DFT-HSE06 predicts that rhombohedral Cr3WO6 (R3, no. 146) has an energy of formation of -2.04 eV/atom.

DFT-HSE06 predicts that cubic Li3Rh3Bi4 (Fm-3m, no. 225) has a computed band gap of 0.10 eV.

r2SCAN+U gives tetragonal RbMo2F6 (I-4m2, no. 119) a net moment of 0.00 μB/atom.

r2SCAN+rVV10 gives cubic CsAg (Pm-3m, no. 221) a volume of 40.9 Å³/atom.

DFT-PBE gives cubic GdPt3 (Pm-3m, no. 221) a net moment of 0.00 μB/atom.

r2SCAN+rVV10 predicts that tetragonal Ag2WSe4 (I-42m, no. 121) has a net moment of 0.00 μB/atom.

HSEsol predicts that TlCu2Se2 (I4/mmm) has a density of 8.06 g/cm³ and an energy above competing phases of 12 meV/atom.

r2SCAN+D4 gives orthorhombic NbO2 (Immm, no. 71) a density of 5.24 g/cm³ and an energy above competing phases of 47 meV/atom. In experiments on NbO2 (tetragonal, I41/a), the density is 5.9 g/cm³ (theoretical density).

DFT-PBE gives tetragonal Cs9GdTe8 (I-4, no. 82) a density of 3.74 g/cm³, an energy above competing phases of 68 meV/atom and a cohesive energy of 2.63 eV/atom.

r2SCAN+rVV10 gives Pb2ZnF6 (Cmce) a net moment of 0.00 μB/atom.

r2SCAN+U gives rhombohedral LaYNi2O6 (R3, no. 146) a volume of 11.0 Å³/atom.

DFT-r2SCAN predicts that tetragonal MnCuP (P4222, no. 93) has a volume of 14.5 Å³/atom.